Compound & Symmetry & Method & Remark & Alloy formation enthalpy from the P4/mmm parent compounds Sc2Rh4InAl and Sc2Rh4TlAl [meV atom⁻¹] \\
\hline
Sc4Rh8TlInAl2 & I4/mmm, No. 139 & HISS & doubtful: it includes the strain energy of another functional's geometry & 0.097 \\